PBEsol on HSE06 geometries gives a Co-on-Zr substitution (Co_Zr) in baddeleyite (zirconia) (charge +2, spin 5/2, about C1 symmetry, nucleus: Zr with 7 O at 2.02 to 2.28 Å, 3.93 Å from the atom with the most spin) (remark: not checked against measurements; a lower, rearranged state exists; the ground state is unsure; another electronic state than HSE06's) a ⁹¹Zr nuclear quadrupole coupling constant (NQCC) of -43.7 MHz.
r2SCAN on HSE06 geometries gives the Ti-H pair (Ti_Hf–H_i) in ordered Hf0.5Zr0.5O2 [Pc] (polar orthorhombic phase, Hf and Zr in alternate (001) planes, charge -3, spin 1, about C1 symmetry, nucleus: Zr with 7 O at 2.07 to 2.34 Å, 3.4 Å from the atom with the most spin) (remark: not checked against measurements) a ⁹¹Zr nuclear quadrupole coupling constant (NQCC) of 20.4 MHz.